Computed values

| Compound | Symmetry | Method | Crystal density [g cm⁻³] | Energy relative to competing phases [meV per atom] | Cohesion energy [eV atom⁻¹] |
|---|---|---|---|---|---|
| BeScSiO5H | P21/c | r2SCAN+rVV10 | 3.10 | 17 | 6.25 |